First-principles data

clean (110) facet of Mo, reaction [C4H9S]* + Mo(C6H6)2 → [C4H9S]Mo(C6H6)* + C6H6 at a full inhibitor layer of butanethiol (bound by BuSH → C4H9S* + ½ H2; 5.9 per nm²), 1.54 nm² supercell, gas pressure 10 Pa
functional: transition-state theory on rev-vdW-DF2//r2SCAN+rVV10
remark: not checked against measurements; a structure isn't fully relaxed; from a constrained structure, not a true saddle; with estimated vibrations
log10 of the rate constant from the adsorbed state in s⁻¹ at 250 °C: -53.2

amorphous SiO2 surface bearing 4.1 OH groups per nm², reaction O-H* + Ti(NMe2)4 → O-Ti(NMe2)3* + HNMe2 (Ti(NMe2)4 = tetrakis(dimethylamido)titanium), 1.45 nm² supercell, gas pressure 10 Pa
functional: transition-state theory on HSE06-D3(BJ)//r2SCAN+rVV10
remark: r2SCAN+rVV10 missed its lab check on sticking probabilities; a higher saddle may lie on the way; an unconfirmed saddle; one patch of a glass that a learned potential made; the saddle may be that of another motion; the slab has a lower form; with estimated vibrations
log10 of the rate constant from the adsorbed state in s⁻¹ at 250 °C: 9.9
common logarithm of the rate coefficient for the reverse process (per second) at 250 °C: 10.8
log10 of the reactive sticking probability at 250 °C: 0.0

bare Ru(0001), reaction AlMe2(OiPr) → AlMe(OiPr)* + Me* (AlMe2(OiPr) = isopropoxodimethylaluminium) at a full inhibitor layer of butanethiol (bound by BuSH → C4H9S* + ½ H2; 5.7 per nm²), 1.57 nm² cell, gas at 10 Pa
functional: transition-state theory on optB88-vdW//r2SCAN+rVV10
remark: not checked against measurements; an unconfirmed saddle; the inhibitors move aside, over an unknown barrier; with estimated vibrations
log10 of the rate constant from the adsorbed state in s⁻¹ at 250 °C: -14.1

clean (110) facet of W, reaction Mo(NtBu)2(NMe2)2 → Mo(NtBu)(NMe2)2* + NtBu* (Mo(NtBu)2(NMe2)2 = bis(tert-butylimido)bis(dimethylamido)molybdenum) at a full inhibitor layer of butanal (bound by butanal → C4H7O* + ½ H2; 4.0 per nm²), less one molecule per cell,, 1.48 nm² supercell, gas pressure 10 Pa
functional: transition-state theory on rev-vdW-DF2//r2SCAN+rVV10
remark: not checked against measurements; an unconfirmed saddle; its electronic state is in doubt; with estimated vibrations
log10 of the rate constant from the adsorbed state in s⁻¹ at 250 °C: -13.7

pristine (100) surface of TiN, reaction MoCl5 → MoCl4* + Cl* at a full inhibitor layer of benzotriazole (bound by benzotriazole → C6H4N3* + ½ H2; 5.0 per nm²), less one molecule per cell,, 1.78 nm² supercell, gas pressure 10 Pa
functional: transition-state theory on optB88-vdW//r2SCAN+rVV10
remark: not checked against measurements; from a constrained structure, not a true saddle; its electronic state is in doubt; the adsorbed precursor is ionized, so this holds only at about one per cell; the rate leaves out the wait in a deeper state, so may be far too fast; the top may be a constrained point on the way into the layer; with estimated vibrations
log10 of the rate constant from the adsorbed state in s⁻¹ at 400 °C: 0.5

amorphous TiO2 surface bearing 4.1 OH groups per nm², reaction Hf(NO3)4 → Hf(NO3)3* + NO3*, 1.46 nm² supercell, gas pressure 10 Pa
functional: transition-state theory on rev-vdW-DF2//r2SCAN+rVV10
remark: this method missed its lab check on sticking probabilities; a lower path may exist; one patch of a glass that a learned potential made
log10 of the rate constant from the adsorbed state in s⁻¹ at 250 °C: 5.7

amorphous Ta2O5 surface bearing 4.7 OH groups per nm², reaction [C2H3O2]H* + Hf(NMe2)4 → [C2H3O2]Hf(NMe2)3* + HNMe2 (Hf(NMe2)4 = tetrakis(dimethylamido)hafnium) at a full inhibitor layer of acetic acid (bound by AcOH + OH* → C2H3O2* + H2O; 3.9 per nm²), less one molecule per cell,, 1.27 nm² supercell, gas pressure 10 Pa
functional: transition-state theory on rev-vdW-DF2//r2SCAN+rVV10
remark: not checked against measurements; one patch of a glass that a learned potential made; the slab has a lower form; with estimated vibrations
log10 of the rate constant from the adsorbed state in s⁻¹ at 250 °C: 10.7

amorphous HfO2 surface bearing 6.7 OH groups per nm², reaction O-H* + Hf(MeCp)2Me2 → O-Hf(MeCp)Me2* + MeCpH (Hf(MeCp)2Me2 = dimethylbis(methylcyclopentadienyl)hafnium) at a full inhibitor layer of (dimethylamino)trimethylsilane (bound by SiMe3(NMe2) + H* → SiC3H9* + C2H7N; 2.5 per nm²), less one molecule per cell,, 1.19 nm² supercell, gas pressure 10 Pa
functional: transition-state theory on HSE06-D3(BJ)//r2SCAN+rVV10
remark: not checked against measurements; one patch of a glass that a learned potential made; with estimated vibrations
log10 of the rate constant from the adsorbed state in s⁻¹ at 250 °C: -13.8

amorphous Al2O3 with 7.2 OH per nm², reaction [C2H3O2]* + AlMe3 → Me* + [C2H3O2]AlMe2* (AlMe3 = trimethylaluminium) at a full inhibitor layer of acetic acid (bound by AcOH + OH* → C2H3O2* + H2O; 5.4 per nm²), 1.11 nm² cell, gas at 10 Pa
functional: transition-state theory on optB88-vdW//r2SCAN+rVV10
remark: not checked against measurements; from a constrained structure, not a true saddle; one patch of a glass that a learned potential made; the reference layer relaxed to a lower form; the slab has a lower form; with estimated vibrations
log10 of the rate constant from the adsorbed state in s⁻¹ at 250 °C: -7.5

amorphous Si3N4 with 4.3 NH2 and 4.3 NH per nm², reaction [C2H3O2]* + HfCl4 → Cl* + [C2H3O2]HfCl3 at a full inhibitor layer of acetic acid (bound by AcOH + NH2* → C2H3O2* + NH3; 4.3 per nm²), 1.16 nm² cell, gas at 10 Pa
functional: transition-state theory on ωB97M-V//r2SCAN+rVV10
remark: not checked against measurements; its edge-sharing tetrahedra may be unusually reactive; one patch of a glass that a learned potential made; the slab has a lower form; with estimated vibrations
log10 of the rate constant from the adsorbed state in s⁻¹ at 250 °C: -14.6

bare Cu(111), reaction [C6H5N]H* + Hf(NO3)4 → [C6H5N]Hf(NO3)3* + HNO3 at a full inhibitor layer of aniline (bound by aniline → C6H6N* + ½ H2; 5.4 per nm²), 1.48 nm² cell, gas at 10 Pa
functional: transition-state theory on optB88-vdW//r2SCAN+rVV10
remark: not checked against measurements; a lower path may exist; from a constrained structure, not a true saddle; with estimated vibrations
log10 of the rate constant from the adsorbed state in s⁻¹ at 250 °C: -65.2

amorphous MoO3 slab with a surface OH density of 4.1 per nm², modeling the native oxide on molybdenum, reaction Hf(NMe2)4 → Hf(NMe2)3* + NMe2* (Hf(NMe2)4 = tetrakis(dimethylamido)hafnium) at a full inhibitor layer of (dimethylamino)trimethylsilane (bound by SiMe3(NMe2) + H* → SiC3H9* + C2H7N; 2.7 per nm²), less one molecule per cell,, 1.46 nm² supercell, gas pressure 10 Pa
functional: transition-state theory on HSE06-D3(BJ)//r2SCAN+rVV10
remark: not checked against measurements; from a constrained structure, not a true saddle; one patch of a glass that a learned potential made; with estimated vibrations
log10 of the rate constant from the adsorbed state in s⁻¹ at 250 °C: -4.9

hydrogen-passivated Si0.5Ge0.5(100)-(2×1) surface with a single H on every dimer atom, reaction Ru(tmm)(CO)3 → Ru(tmm)(CO)2* + CO (Ru(tmm)(CO)3 = tricarbonyl(trimethylenemethane)ruthenium), 1.22 nm² supercell, gas pressure 10 Pa
functional: transition-state theory on rev-vdW-DF2//r2SCAN+rVV10
remark: this method missed its lab check on sticking probabilities; one random arrangement of the alloy; with estimated vibrations
log10 of the rate constant from the adsorbed state in s⁻¹ at 250 °C: -5.3

2×1-reconstructed Si(100) with both atoms of each dimer terminated by one H apiece, reaction B2H6 → B2H5* + H* (opening one of the surface's Si-Si bonds), 1.18 nm² supercell, gas pressure 10 Pa
functional: transition-state theory on ωB97M-V//r2SCAN+rVV10
remark: r2SCAN+rVV10 missed its lab check on sticking probabilities; a lower path may exist; with estimated vibrations
log10 of the rate constant from the adsorbed state in s⁻¹ at 250 °C: -19.4

hydroxylated m-ZrO2(-111), bridging OH coverage 4.5 nm⁻², reaction MoCl5 → MoCl4* + Cl* at a full inhibitor layer of aniline (bound by aniline + OH* → C6H6N* + H2O; 2.3 per nm²), 1.33 nm² supercell, gas pressure 10 Pa
functional: transition-state theory on rev-vdW-DF2//r2SCAN+rVV10
remark: not checked against measurements; an unconfirmed saddle; other bonds change too; with estimated vibrations
log10 of the rate constant from the adsorbed state in s⁻¹ at 400 °C: 12.7

pristine C54-TiSi2(001), reaction Ru(tmm)(CO)3 → Ru(tmm)(CO)2* + CO* (Ru(tmm)(CO)3 = tricarbonyl(trimethylenemethane)ruthenium) at a full inhibitor layer of acetylacetone (enol) (bound by Hacac → C5H7O2* + H*; 2.6 per nm²), 1.57 nm² supercell, gas pressure 10 Pa
functional: transition-state theory on rev-vdW-DF2//r2SCAN+rVV10
remark: not checked against measurements; a higher saddle may lie on the way; from a constrained structure, not a true saddle; the inhibitors move aside, over an unknown barrier; the slab has a lower form; with estimated vibrations
log10 of the rate constant from the adsorbed state in s⁻¹ at 250 °C: -11.8

model native oxide of W: a-WO3, 4.1 OH nm⁻², reaction O-[C3H9Si]* + HfCl4 → O-HfCl3* + [C3H9Si]Cl at a full inhibitor layer of (dimethylamino)trimethylsilane (bound by SiMe3(NMe2) + H* → SiC3H9* + C2H7N; 2.7 per nm²), less one molecule per cell,, 1.46 nm² supercell, gas pressure 10 Pa
functional: transition-state theory on ωB97M-V//r2SCAN+rVV10
remark: not checked against measurements; one patch of a glass that a learned potential made; with estimated vibrations
log10 of the rate constant from the adsorbed state in s⁻¹ at 250 °C: -7.7